Calculated properties

At the HSE06 level, the Si³⁺–O–Si⁴⁺ migration path of Si in model D of the Si(110)–SiO<sub>2</sub> interface (across 7, θ(Si–O–Si) = 127°) at a strain of -3.0% shows a formation energy relative to the atom in crystalline Si of 4.70 eV, an energy change in the hop of -0.530 eV and a migration barrier of 0 eV.
According to r2SCAN (VASP, on a learned potential's structure, mesh: 4), the Si⁰–Si¹⁺–O diffusion pathway of atomic oxygen for entry 16 (2.34 Å Si–Si bond, 139° Si–O–Si angle) in model A of the interface between (001)-oriented silicon and SiO<sub>2</sub> has a formation energy relative to the atom in crystalline Si of -0.36 eV.